PBEsol+D3 run on GaAl3O6 (R-3), R-3 order with 12% unlike pairs (remark: doubtful: it includes the strain energy of another functional's geometry) finished: formation energy = -2.84 eV/atom
PET-OMAD-S (machine-learned potential) run on BaSrHgBi2 (No. 156) finished: formation energy = -0.70 eV/atom
r2SCAN meta-GGA run on K4AgAuP2 (No. 12), ordered, space group C2/m, 33% unlike pairs (remark: doubtful: it includes the strain energy of another functional's geometry) finished: formation energy = -0.52 eV/atom
DFT (PBE) run on Sr3HfVO7 (No. 107) finished: formation energy = -3.01 eV/atom
PBE+U run on SrCaNi2O4 (Pmmm) finished: formation energy = -2.02 eV/atom
PBE+D3(BJ) run on LiZn (Pm-3m) (remark: doubtful: it includes the strain energy of another functional's geometry) finished: formation energy = -0.17 eV/atom
DFT (PBE) run on Pb3Si3N8 (P-6) finished: formation energy = 0.20 eV/atom
PET-OMAD-S+D3(BJ) (machine-learned potential) run on ordered AlP0.6As0.4 (No. 44) finished: formation energy = -0.45 eV/atom
DFT (PBE) run on V3Hf2Ta3C8 (No. 6) finished: formation energy = -0.62 eV/atom
SevenNet-0 (machine-learned potential) run on L12 TiPt3 (No. 221) finished: formation energy = -0.87 eV/atom
PET-OMat-S (machine-learned potential) run on Pb3Ta3C4Ge2 (P3m1) (remark: doubtful: it includes the strain energy of another functional's geometry) finished: formation energy = 0.68 eV/atom
PBE+D3(BJ) run on GaSb3Se2Te4 (No. 6) finished: formation energy = -0.18 eV/atom
AM05 run on PbSiCSn (No. 156) (remark: doubtful: it includes the strain energy of another functional's geometry) finished: formation energy = 0.66 eV/atom
DFT (PBEsol) run on HfNbTi2O8 (No. 65) finished: formation energy = -3.06 eV/atom
DFT (PBEsol) run on Ca5OS4 (I4/mmm) finished: formation energy = -2.27 eV/atom
SevenNet-l3i5 (machine-learned potential) run on Pb2YNbO6 (No. 225) finished: formation energy = -2.18 eV/atom
PBE+U run on GdPt3In5Ga (No. 59) finished: formation energy = -0.51 eV/atom
r2SCAN meta-GGA run on ordered Ta0.5Nb0.5MoC (No. 156) finished: formation energy = -0.40 eV/atom
PET-OMat-S (machine-learned potential) run on WNbC2 (No. 123) finished: formation energy = -0.12 eV/atom
DFT (PBE) run on FeSb2 (Fmmm) (remark: not the ground state) finished: formation energy = 0.18 eV/atom; vs experiment: FeSb2 (Pnnm): formation enthalpy -15.1 kJ/mol, or -0.0522 eV/atom (298 K)
r2SCAN meta-GGA run on MgVO3 (No. 63) finished: formation energy = -2.86 eV/atom
PET-OMAD-S (machine-learned potential) run on PdAuGe2 (Pmn21) finished: formation energy = -0.24 eV/atom
PET-OMAD-S (machine-learned potential) run on Sn2Si4C5Ge (No. 6) finished: formation energy = 0.20 eV/atom
PET-OMat-S (machine-learned potential) run on In3Ga2AlAs6 (No. 5) finished: formation energy = -0.29 eV/atom